Calculated properties

Sc2MnC2 (space group C2/m) by PET-OMat-S (machine-learned potential) -> E_form -0.49 eV/atom
Cs₃RbOBr₂ (space group Immm, #71) by DFT-LDA -> E_form -1.71 eV/atom